Simulation summary

Formula & Symmetry & System & Method & Remark & Result & expt. \\
\hline
orthorhombic MnSnSb2O8 & Cmmm, orthorhombic & neutral native O interstitial, 24-atom supercell, referenced to the pure elements & r²SCAN & not the ground state & formation energy 2.42 eV & - \\
monoclinic Sc3Zn4Al2(010) surface & C2/m, monoclinic & 4.3 Å slab & r²SCAN & doubtful: the cells may differ in a second way, such as a distortion that only some of them made, so their differences needn't come from the stated change & specific surface energy 1.43 J/m^2 & - \\
Cs2KIrH6 & Fm-3m & - & PBEsol & - & static dielectric constant κ 9.2 & - \\
hexagonal V4ZnC2S & P-6m2, hexagonal & neutral antisite C on the S sublattice, 32-atom supercell & PBEsol & - & density of states N(E) averaged over approximately E_F ± 0.4 eV 0.533 states/eV per atom & - \\
orthorhombic ordered Ga0.75Al0.25P0.75Sb0.25 & Pmm2, orthorhombic & - & PBEsol & - & calculated maximum bandgap in the neighbourhood of the Fermi energy 0.684 eV; calculated ε(lowest unoccupied) − ε(highest occupied) 0.684 eV & - \\
In4GaP5 & I-4m2 & (100) surface, 4.1 Å film & HSEsol & - & calculated direct gap E_g,dir 2.177 eV & bulk Ga0.2In0.8P (alloy, F-43m): band gap = 1.54 eV (single crystal, 300 K, direct, absorption) \\
wurtzite GaP & P63mc & Co substituting for Ga, 1 in 18 & SevenNet-0 (machine-learned potential) & - & ΔE_sub 0.97 eV & - \\
tetragonal RhPtNi2(100) surface & I-4m2, tetragonal & 7.3 Å slab & optB88-vdW & - & work function φ 5.20 eV & - \\